Simulation summary

Q: What does HSE06@PBE give for ordered Ge₂.₅Si₀.₅N₄ (I4̄) (under biaxial strain of +1% in the (001) plane)?
A: The calculated lowest direct bandgap is 3.721 eV.